amorphous InGaZnO4 generated with a cooling rate of 270 K/ps, Ga atom (bonded to 4 O; 3.96 Å from the defect) at interstitial H (charge -1; as H on metal; nearest metals In at 1.7 Å, Zn at 3.0 Å, Ga at 3.2 Å, Zn at 3.4 Å and Zn at 3.5 Å)
functional: HSE06 on r2SCAN geometries
remark: such values missed their lab check; a learned potential made the glass; usually not the lowest form at this charge
⁷¹Ga quadrupolar coupling constant C_Q: 14.0 MHz